Simulation summary

r2SCAN predicts that Ti2NiZn5 (I4/mmm) (remark: without LO-TO splitting) has a highest zone-center phonon of 314 cm⁻¹. AM05 gives Sn substituting for Al in NbCo3Ni3Al (Amm2) (1 in 4) (remark: doubtful: it includes the strain energy of another functional's geometry) a substitution energy of 0.96 eV. PBEsol gives a neutral Al antisite on the Y site (AlY) in YCu3Al2 (Cmcm) (24-atom host supercell) a density of states within about 0.4 eV of the Fermi level of 0.426 states/eV per atom. r2SCAN predicts that a Cl-for-O substitution (Cl_O) (next to 1 V) in FeVO4 (Imma) (1/16 substitution) has a net spin moment of the cell of 1 μB and a largest spin moment on one atom of 3.983 μB. LDA predicts that the (110) surface of V8Co (I4/mmm) (12.3 Å film) (remark: doubtful: it includes the strain energy of another functional's geometry) has a surface energy of 3.14 J/m². OFR2 gives Bi substituting for Sb (next to 2 Nb and 8 Ti) in Ti8Nb2CrSb5 (C2) (1 in 10) a density of states within about 0.4 eV of the Fermi level of 0.868 states/eV per atom. r2SCAN predicts that Sr2BiSbO2S3 (Cm) has an electron effective mass of 0.40 electron masses. MACE-MPA-0 (machine-learned potential) predicts that CaY2Pd (P4/mmm) (remark: without LO-TO splitting) has a highest zone-center phonon of 124 cm⁻¹. PBEsol predicts that the (001) surface of TiPdSi (Pnma) (11.0 Å film) has a surface energy of 2.52 J/m². r2SCAN predicts that the (11-20) facet of PdAuNiSn2 (P3m1) (slab thickness = 8.7 Å) has a density of states within about 0.2 eV of the Fermi level of 0.468 states/eV per atom. TM gives MgScAu2Si2 (P-6m2) a density of states within about 0.2 eV of the Fermi level of 0.310 states/eV per atom. rVV10 predicts that Co3NiS8 (C2/m) has a formation energy of -0.44 eV per atom. HSE06 predicts that In2GaN3 (P-3m1) has a calculated band gap of 1.47 eV. HISS gives Mg4LaY (F-43m) a density of states within about 0.4 eV of the Fermi level of 0.765 states/eV per atom. BEEF-vdW predicts that a film, in (11-20) orientation, of LaAg2Zn (film thickness ~11 Å, plane indexed on the ordered lattice, Au replacing the outermost Ag atoms) has a calculated band gap of 0.00 eV. HSE06 predicts that a Na-for-Sr substitution (NaSr) in SrLa2Ag (P4mm) (1/8 substitution) has a density of states within about 0.4 eV of the Fermi level of 1.004 states/eV per atom.